DFT results

tetragonal barium uranium titanium oxide BaUTiO6 (P4/nmm) by r2SCAN+U -> ρ 6.19 g/cm3, ΔE vs. competing phases 84 meV per atom
monoclinic BaSi3P2S4 (P2_1) by r2SCAN+rVV10 -> ρ 3.08 g/cm3, ΔE vs. competing phases 74 meV per atom, crystal binding energy relative to isolated atoms 4.51 eV per atom
Ba2LuOsO6 (Fm-3m) by DFT (r2SCAN) -> ρ 8.55 g/cm3, ΔE vs. competing phases -90 meV per atom, crystal binding energy relative to isolated atoms 6.14 eV per atom
LaPtAl3 (I4mm) by DFT (PBE) -> ρ 6.69 g/cm3, ΔE vs. competing phases -18 meV per atom, crystal binding energy relative to isolated atoms 4.86 eV per atom, total DOS at the Fermi energy 0.53 per eV per atom